DFT results

1. KCu4S3 (P4/mmm): DFT (r2SCAN) net spin moment 0.00 μB/atom
2. ZnCr2O4 (Fd-3m), temperature: 300, grain: 50: r²SCAN+U (remark: without scattering by spins) r2SCAN+U Boltzmann-transport lattice thermal conductivity κl along the highest-κ direction at room temperature 46.10 W/m-K, κl,avg (300 K, isotopically pure, BTE, r²SCAN+U) 47.80 W/m-K, lattice thermal conductivity along the a axis at room temperature from the Boltzmann transport equation with r2SCAN+U 46.10 W/m-K, lattice thermal conductivity along the b axis at room temperature (BTE, r2SCAN+U) 46.10 W/m-K, r²SCAN+U Boltzmann transport lattice thermal conductivity κ_lat along [001] at room temperature 46.10 W/m-K
3. Zr5Ga4 (P63/mcm): r²SCAN+rVV10 volume 19.3 Å³ per atom
4. KBePO4 (Pna21): DFT (r2SCAN) density 2.72 g/cm³, decomposition energy ΔEd (compound minus competing phases) -85 meV atom⁻¹, E_coh per atom 5.47 eV atom⁻¹